With r2SCAN+rVV10, we obtain for orthorhombic P4 Pt1 Si2 (space group Pna21, orthorhombic) a mass density of 5.57 g cm⁻³, a decomposition energy (negative if stable) of 29 meV/atom and a cohesive energy of 4.69 eV/atom.